First-principles data

With DFT-r2SCAN, we obtain for AgIn2BiI6 in R3 a mean atomic volume of 41.9 Å3/atom.

With DFT-r2SCAN, we obtain for ZrCu<sub>4</sub>Sn in F-43m a mean atomic volume of 14.8 Å3/atom.

With TPSS, we obtain for CaCN<sub>2</sub> in P6<sub>3</sub>/mmc a calculated minimum direct energy gap of 3.966 eV.

Calculations on NaLi3Se2 in P-4m2 with PET-MAD-S 1.6+D3(BJ) (machine-learned potential) yield a lowest optical phonon frequency at Γ (imaginary shown as negative) of 98.10 cm-1, a directionally averaged lattice thermal conductivity κ<sub>L</sub> at room temperature of 3.365 W m-1 K-1, a κ<sub>L</sub> perpendicular to c at room temperature of 3.609 W m-1 K-1, a lattice thermal conductivity in the c direction at room temperature of 2.877 W m-1 K-1 and a lattice thermal conductivity (κ<sub>xx</sub> + κ<sub>yy</sub> + κ<sub>zz</sub>)/3 at room temperature with one isotope per element of 3.425 W m-1 K-1.